DFT results

Calculations on Pt on Si's site in 4H-SiC (space group P63mc) (4H polytype, hexagonal (h) Si site, charge -1, 3 unpaired electrons, no free-carrier scattering, 1e20 defects/cm³, averaged over directions) with PBEsol (partly with r2SCAN force constants) + T-matrix and Boltzmann transport (remark: the same calculation in r2SCAN missed its lab check on dopants that give free carriers; the defect's scattering is probably a little low; leaves out scattering by the defect's spin or reorientation; from a small supercell, whose images affect the defect strongly) yield a lattice thermal conductivity at 300 K (free paths limited by boundaries to 20 nm) of 24.6 W/(m K), a lattice thermal conductivity at 300 K (free paths limited by boundaries to 100 nm) of 52.4 W/(m K) and a lattice thermal conductivity at 300 K (free paths limited by boundaries to 1000 nm) of 81.9 W/(m K).
With r2SCAN + T-matrix and Boltzmann transport, we obtain for the point defect $\mathrm{Fe_{i}}$ in carbon (space group Fd-3m) (net charge: +1, unpaired electrons: 1, free-carrier scattering omitted) (remark: this method missed its lab check on dopants that give free carriers; leaves out scattering by the defect's spin or reorientation) a lattice thermal conductivity at 300 K (1e17 defects/cm³) of 2310 W/(m K), a lattice thermal conductivity at 300 K (1e18 defects/cm³) of 2080 W/(m K), a lattice thermal conductivity at 300 K (1e19 defects/cm³) of 1220 W/(m K) and a lattice thermal conductivity at 300 K (1e20 defects/cm³) of 404 W/(m K).